- La2AuAl3 [#69]: r2SCAN DOS at E_F with SOC 0.70 per eV per atom